ZnTe (F-43m) with Cl on 1.56% of the Te sites (2.8×10²⁰ cm⁻³), periodic array of neutral dopants, at the undoped r2SCAN+rVV10 lattice, no spin-orbit coupling | TASK on r2SCAN geometries (remark: not checked against measurements) | computed forbidden energy gap of the dopant-free host 2.624 eV
low-cristobalite SiO$_2$ (101) facet terminated by single silanols at 4.9/nm², C atom (in C2H3Cl2HfO2; bonded to 2 O and C) of the adsorbed product of the step O-HfCl3* + AcOH → O-HfCl2(OAc)* + HCl (earlier: HfCl4 binds at O-H and loses Cl as HCl), θ = 0.61 nm⁻² | r2SCAN ΔSCF on r2SCAN+rVV10 geometries (remark: not checked against measurements; the product may have lower forms; less sure, as electrons probably drifted into a level that the hole pulls down) | ΔBE(C 1s) vs. C bonded to 2 O and C in AcOH(g) -0.27 eV | relaxation contribution to the C 1s chemical shift, referenced to carbon bonded to 2 O and one C in the free AcOH molecule -1.36 eV
In-Ga-Zn oxide (amorphous, 1:4:1 metal atomic ratio), O atom (bonded to 2 In and 1 Ga; 3.52 Å from the defect) at interstitial H (charge -1; as a hydroxyl; nearest metals Ga at 2.5 Å, Ga at 2.6 Å, In at 2.8 Å, Ga at 2.8 Å and Ga at 3.6 Å) | LAK on r2SCAN geometries (remark: such values missed their lab check; a learned potential made the glass; metals trap two of the electrons, and in HSE06 such forms are almost never as stable as charge +1) | C_Q (e²qQ/h) of ¹⁷O 4.43 MHz
vicinal 4H-SiC(000$\bar{1}$) surface with bilayer steps and H termination, reaction H(g) + H* → H2(g) (abstraction by a radical) at a surface Si atom at a step's edge, slab model with a 2.62 nm² lateral cell | rev-vdW-DF2//r2SCAN+rVV10 (remark: not checked against measurements) | energy of reaction from isolated reactants to adsorbed products, before any product desorbs -0.97 eV | E$_{des}$ (product) 0.07 eV
Cl elimination from cyclo[C(CH$_3$)(SiCl$_3$)CHCHCHCH]* to cyclo[C(CH$_3$)(SiCl$_2$)CHCHCHCH]* + Cl* on HfSi(210) with Si termination (axes b < c < a) | rev-vdW-DF2 (remark: not checked against measurements) | reaction energy at infinite separation of the adsorbed species -1.99 eV
In$_2$O$_3$ in the amorphous phase, O atom (bonded to 4 In; 2.72 Å from the defect) at an O vacancy (charge 0; the missing O was bonded to 4 In; nearest metals In at 1.7 Å, In at 2.2 Å, In at 2.3 Å, In at 2.6 Å and In at 3.8 Å) | HSE06 on r2SCAN geometries (remark: such values missed their lab check; a learned potential made the glass; it may ionize in a larger cell; includes a lasting rearrangement of the glass; the sign means little, as η is near 1) | C_Q (e²qQ/h) of ¹⁷O 4.37 MHz
oxygen vacancy (V_O) in the vicinity of the β-Ga$_2$O$_3$($\bar{2}$01)/amorphous Al$_2$O$_3$ interface, a-Al$_2$O$_3$ side of interface 1, d = 1.4 Å | r2SCAN (remark: one site in one model; shallow levels aren't counted; a lower structure may be missing) | stable defect charge with Fermi energy at the valence band top of β-Ga$_2$O$_3$ 2 e | stable charge state at E$_F$ = CBM of β-Ga$_2$O$_3$ 0.00 e
O/Cl:Ge(100)-(2×1) (one Cl on every dimer atom, 1.6 O nm⁻²), reaction 1/2 O2(g) → O(surface), periodic surface cell, 1.28 nm² in area | RPBE//r2SCAN+rVV10 (remark: r2SCAN+rVV10 missed its lab check on metals; a rebuilt layer, which a real surface needn't reach) | ΔE$_r$ averaged over coverage from 0 to this value -1.86 eV | incremental reaction energy, averaged from 0.8 per nm² up to this coverage -1.87 eV
the gas-phase protolysis SiHI2OCH3 + CH3OH → SiI2(OCH3)2 + H2 | transition-state theory with Eckart tunneling on PBE0-D3(BJ)//ωB97X-D3(BJ) (remark: the same calculation in ωB97M-V missed its lab check on rates) | base-10 logarithm of the limiting high-pressure rate constant k$_∞$ in cm³ molecule⁻¹ s⁻¹ at 100 °C -28.5 | base-10 logarithm of the limiting high-pressure rate constant k$_∞$ in cm³ molecule⁻¹ s⁻¹ at 200 °C -25.8 | base-10 logarithm of the limiting high-pressure rate constant k$_∞$ in cm³ molecule⁻¹ s⁻¹ at 300 °C -23.9 | base-10 logarithm of the limiting high-pressure rate constant k$_∞$ in cm³ molecule⁻¹ s⁻¹ at 400 °C -22.5
[WO$_2$(C$_2$H$_4$NO$_2$)(OH)$_2$]⁻ + C$_2$H$_5$NO$_2$ = [WO$_3$(C$_2$H$_4$NO$_2$)(C$_2$H$_5$NO$_2$)]⁻ + H$_2$O (aqueous), ligand, in any protonation state: glycinate | DLPNO-CCSD(T)/CBS//B3LYP-D4 plus ωB97M-V/SMD solvation with no outer waters (remark: not checked against measurements, and ωB97M-V/SMD's mean absolute error on binding constants is 9.3 log units) | log K at 25 °C -0.2
ScF$_3$ (bulk) (Pm-3m), etch reaction ScF3(s) + CH3SH(g) → ScF2(SCH3)(g) + HF(g) | RPBE//r2SCAN+rVV10 (remark: only r2SCAN+rVV10 has a lab check's verdict) | energy of the overall reaction per atom removed 3.40 eV
lone Ni adatom at a step of Ta(110) whose edge runs along a close-packed row | transition-state theory on PBEsol (remark: the same calculation in r2SCAN+rVV10 missed its lab check on barriers) | periphery-diffusion hopping rate per path along the foot of the step at 25 °C 6400 s⁻¹ | periphery-diffusion hopping rate per path along the foot of the step at 100 °C 350000 s⁻¹ | periphery-diffusion hopping rate per path along the foot of the step at 250 °C 3.4e+07 s⁻¹ | periphery-diffusion hopping rate per path along the foot of the step at 400 °C 4.2e+08 s⁻¹
MgZnO$_2$:H (space group Pmc2₁) with H substituting 6.25% of O, [H_O] = 2.6×10²¹ cm⁻³, ordered alloy, periodic array of neutral dopants, site beside 2 Mg and 2 Zn, at the undoped r2SCAN lattice, site symmetry m, no spin-orbit coupling | r2SCAN (remark: not checked against measurements; another form is close in energy, and other methods may prefer it) | shift of the valence band maximum on doping, referenced to the host atomic cores -0.144 eV | unfolded spectral weight of the valence band maximum 80 % | H character at the top of the valence band 0.0 % | host-core-aligned shift of the conduction band minimum (CBM) with doping 0.379 eV | Bloch character retained by the conduction band edge 90 % | H share of the CB edge 5.8 %
V_N–2H complex near the Al$_2$O$_3$/Al$_{0.25}$Ga$_{0.75}$N(0001) interface, Ga-face Al$_{0.25}$Ga$_{0.75}$N(0001)/Al$_2$O$_3$, interface no. 1, 1.5 Å on the Al$_{0.25}$Ga$_{0.75}$N side | HSE06 (remark: one site in one model; its depth differs with its charge) | M$_{tot}$ (spin) for charge state +3 0.00 μB
a-Ga-Zn-O (cation ratio Ga:Zn = 1:1), Ga atom (bonded to 4 O at 1.82 to 1.89 Å) (the lower in coupling of 2 such), quenched, defect-free, sample ID 7 | HSE06 on r2SCAN geometries (remark: such values missed their lab check; a learned potential made the glass) | ⁷¹Ga quadrupolar coupling constant C_Q -19.9 MHz
O interstitial near the amorphous HfO$_2$/amorphous Al$_2$O$_3$ interface, a-Al$_2$O$_3$, 1.5 Å from interface 1, 2 O (q = +2) or 2 Al + 1 Hf (q = -2) neighbors, E$_F$ at a-HfO$_2$ VBM, chemical potential from the O$_2$ molecule | HSE06 (remark: one site in one model; not checked against measurements) | defect formation energy E$_f$ for q = +2 0.17 eV | defect formation energy E$_f$ for q = +1 0.26 eV | defect formation energy E$_f$ for q = 0 0.32 eV
a-In-Ga-O (cation ratio In:Ga = 2:1), Ga atom (bonded to 5 O; 2.06 Å from the defect) at an O vacancy with one H 4.4 Å away (charge +1; as H on metal; the missing O was bonded to 1 In and 2 Ga; the metals nearest to the vacant site are Ga at 2.1 Å, Ga at 2.5 Å, In at 2.7 Å, In at 3.1 Å and Ga at 3.2 Å) | LAK on r2SCAN geometries (remark: such values missed their lab check; a learned potential made the glass; the sign means little, as η is near 1) | ⁷¹Ga quadrupolar coupling constant C_Q -9.7 MHz
gaseous OPh, name: phenoxyl radical | binary-encounter-Bethe (BEB) theory on G0W0 levels//ωB97X-D3(BJ) (remark: not checked against measurements) | total electron ionization cross section at 10 eV 0.102 Å² | total electron ionization cross section at 12 eV 0.688 Å² | total electron ionization cross section at 15 eV 1.98 Å² | total electron ionization cross section at 20 eV 4.92 Å² | total electron ionization cross section at 30 eV 9.56 Å² | total electron ionization cross section at 50 eV 13.6 Å²
Si$_3$N$_4$ (amorphous, 4.3 NH$_2$ + 4.3 NH per nm²), F atom (in a molecule with no bond to the surface; bonded to C; one of 6 alike) of intact adsorbed hexafluoroacetylacetone (enol), θ = 0.86 nm⁻² | r2SCAN ΔSCF on r2SCAN+rVV10 geometries (remark: its lab check passed, but had no case like this; one small patch, and a learned potential made the glass; the surface is metastable, as it has a lower form; at best metastable, as a reacted form is lower; less sure, as electrons probably drifted into a level that the hole pulls down) | E$_B$(F 1s) (adsorbate-free surface E$_{vac}$ = 0, calibrated to one experimental line) 692.89 eV
P diffusing along the (10$\bar{1}$3)[1$\bar{2}$10] STGB of hcp Ru | r2SCAN (remark: this method missed its lab check) | energy change on segregation from the lowest-energy site in bulk Ru (negative if energetically favourable) -1.11 eV
wurtzite Al$_{0.67}$Sc$_{0.33}$N with 8.33% Ca and 8.33% Ti on the cation sublattice, 0 GPa, Al$_{24}$Sc$_{16}$Ti$_4$Ca$_4$N$_{48}$ quasirandom supercell, single configuration | PBEsol | v$_L$ along c at constant D 7.69 km s⁻¹
N_2O≡As in place of N_2O≡Si• near the interface of Si$_2$N$_2$O on Si(001), a-Si$_2$N$_2$O side of interface 2, d = 3.4 Å | r2SCAN (remark: one site in one model; not checked against measurements) | passivation reaction energy (negative if exothermic) exchanging atoms with grey As and Si (Fermi level at mid-gap of Si) 2.55 eV
W(NtBu)2(NMe2)2 adsorbed on hydroxylated wurtzite ZnO(0001), with 5.6 bridging OH per nm², molecular adsorption, coverage 0.69 nm⁻² | RPBE-D3//r2SCAN+rVV10 (remark: not checked against measurements; the slab has an unscreened polarization field; a bond of the surface opens) | adsorption energy, defined as E(adsorbate/surface) − E(surface) − E(free adsorbate) -2.67 eV
rhombohedral TiBaO$_3$ (R3m, No. 160), substitutional magnesium on the titanium site | r2SCAN | nearest-neighbor Mg-O distance (charge state 0) 2.01 Å | off-center displacement of Mg (charge state 0) 0.25 Å | nearest-neighbor Mg-O distance (charge state -1) 2.08 Å | off-center displacement of Mg (charge state -1) 0.14 Å | nearest-neighbor Mg-O distance (charge state -2) 2.11 Å | off-center displacement of Mg (charge state -2) 0.12 Å